First-principles data

PBE gives AlGaInN3 (P3m1) (+1.5% biaxial strain parallel to (11-20)) a lowest Γ-point phonon frequency excluding acoustic modes (imaginary reported as negative) of 82.34 cm⁻¹, a mean clamped-ion dielectric constant of 8.304 and a directionally averaged long-wavelength refractive index of 2.882.